Simulation summary

Sr5Ga2Bi [Fmmm], aluminum substitutional on gallium, 1 in 8
functional: DFT-PBEsol
unit-cell parameter a: 11.96 Å
unit-cell parameter b: 11.97 Å
lattice parameter c: 15.54 Å
average nearest-neighbor distance at the doped site: 2.621 Å
relative change in volume per atom: 0.503 %

InGa5AlAs7 [Cm], sulfur substitutional on arsenic (site 7 of 7), 1 in 21
functional: DFT-r2SCAN
unit-cell parameter a: 13.45 Å
unit-cell parameter b: 4.061 Å
lattice parameter c: 12.17 Å
⟨d⟩ from the doped site to its 4 NNs: 2.491 Å
relative change in volume per atom: 0.426 %